| formula | space group | method | result |
|---|---|---|---|
| Cd5SSeTe3 | R3m | SCAN+rVV10 | direction-averaged hole mass m$_{h}$ (harmonic mean) 0.195 m_e |
| TaMoS$_{3}$Te | P3m1, trigonal | r²SCAN+D3(BJ) | cell volume per atom 20 A^3/atom |